DFT results

## Fm-3m YSe(100) on Fm-3m Au(100), fit 2
r2SCAN+rVV10 results
work of separation: 1.95 J/m²
shortest distance across: 2.78 Å
contact potential: -2.51 eV